Simulation summary

We ran HSE06@PBE on trigonal InGaSSe (P3m1, no. 156) and found that its calculated energy gap is 1.38 eV.

When YAgTe2 (P-421m) is calculated with hybrid DFT (HSE06), the calculated energy gap is 1.61 eV.

We ran hybrid DFT (HSE06) on monoclinic SnGe2O6(001) (C2/c, no. 15) (thickness t = 8.0 Å) and found that its calculated energy gap is 2.59 eV.

We ran HSE06@PBE on beta-tridymite silicon dioxide (P6_3/mmc, no. 194) and found that its calculated energy gap is 7.08 eV. Experiment gives SiO2 (amorphous, fused silica) a band gap of 8.9 eV.

When reidite (zirconium orthosilicate) (I4_1/a, no. 88) is calculated with GLLB-SC, the calculated energy gap is 7.53 eV. Experiment gives ZrSiO4 (amorphous) a band gap of 6.0 eV.

When orthorhombic ordered Cd0.5Hg0.5Te(110) (Pmc2_1, no. 26) (thickness t = 4.0 Å) is calculated with hybrid DFT (HSE06), the calculated energy gap is 1.98 eV.

We ran DFT-PBEsol on the (010) surface of ScGe (Cmcm) (10.0 Å film) and found that its calculated energy gap is 0.00 eV.

We ran DFT (r2SCAN) on monoclinic Ge2Bi2Te5 (Cm, no. 8) and found that its calculated energy gap is 0.33 eV.